Calculated properties

gas-phase proton-transfer reaction HfCl4 + HBr → HfBrCl3 + HCl / ωB97X-D3(BJ) / Hf–Br internuclear separation for the new bond in the first-listed product: 2.46 Å / first-product Mayer bond order for the newly created Hf–Br bond: 1.16 / first product's Hirshfeld charge on hafnium: 0.62 e / d(H–Cl) of the new bond in the second product: 1.28 Å / Mayer's bond order for the new hydrogen-chlorine bond in the second-listed product: 0.99